DFT results

Within PET-OMAD-S (machine-learned potential), rhombohedral AlGa$_{4}$N$_{2}$As$_{3}$ (R3m) is found to have a shear modulus (Hill average) of 38.57 GPa, a Young's modulus (Hill average) of 101.4 GPa, an elastic constant C11 of 135.5 GPa, an elastic constant C12 of 70.47 GPa, an elastic constant C13 of 54.35 GPa and an elastic constant C33 of 197.4 GPa.

Sc2ZrNi4Si4 (Immm) was studied in MACE-MPA-0 (machine-learned potential), where its shear modulus (Hill average) equals 91.38 GPa, its Young's modulus (Hill average) equals 226.7 GPa and its Poisson's ratio (Hill average) equals 0.240.

tetragonal In$_{4}$AuPd (P4/mmm) was studied in PET-OMat-S (machine-learned potential), where its shear modulus (Hill average) equals 25.04 GPa, its Young's modulus (Hill average) equals 65.41 GPa, its elastic constant C11 equals 88.54 GPa, its elastic constant C12 equals 36.95 GPa, its elastic constant C13 equals 42.48 GPa and its elastic constant C33 equals 84.62 GPa.

Within PET-OMAD-S (machine-learned potential), hexagonal PbInLa$_{6}$Ge (P$\bar{6}$) is found to have a shear modulus (Hill average) of 8.60 GPa, a Young's modulus (Hill average) of 24.11 GPa, a highest zone-centre vibration of the computed cell of 168.9 cm⁻¹, an energy of mixing from La6InGe2 and La6InPb2 in the P-62m structure of -12.74 meV/atom, a Poisson's ratio (Hill average) of 0.402 and a longitudinal speed of sound in a polycrystal of 2.696 km/s.

Within PET-OMat-S (machine-learned potential), tetragonal GaCoMn (I4mm) is found to have a shear modulus (Hill average) of 52.04 GPa, a Young's modulus (Hill average) of 138.0 GPa, an elastic constant C11 of 156.7 GPa, an elastic constant C12 of 123.1 GPa, an elastic constant C13 of 111.1 GPa and an elastic constant C33 of 187.6 GPa.

Within SevenNet-0 (machine-learned potential), monoclinic PbCa$_{3}$Ge$_{2}$O$_{8}$ (C2) is found to have a shear modulus (Hill average) of 32.40 GPa, a Young's modulus (Hill average) of 86.38 GPa, a highest zone-centre vibration of the computed cell of 708.6 cm⁻¹, a Poisson's ratio (Hill average) of 0.333, a longitudinal speed of sound in a polycrystal of 5.225 km/s and a transverse speed of sound in a polycrystal of 2.614 km/s.

Within PET-OMat-S (machine-learned potential), monoclinic Ni$_{2}$V$_{2}$Ba$_{2}$As$_{3}$P (C2) is found to have a shear modulus (Hill average) of 27.23 GPa, a Young's modulus (Hill average) of 70.92 GPa, a highest zone-centre vibration of the computed cell of 351.9 cm⁻¹, an energy of mixing from BaVNiP2 and BaVNiAs2 in the I-4m2 structure of 2.236 meV/atom, a Poisson's ratio (Hill average) of 0.302 and a longitudinal speed of sound in a polycrystal of 4.023 km/s.

tetragonal TiCrCN (P4mm) was studied in SevenNet-l3i5 (machine-learned potential), where its shear modulus (Hill average) equals 113.1 GPa, its Young's modulus (Hill average) equals 287.8 GPa, its elastic constant C11 equals 425.9 GPa, its elastic constant C12 equals 213.3 GPa, its elastic constant C13 equals 116.0 GPa and its elastic constant C33 equals 256.7 GPa.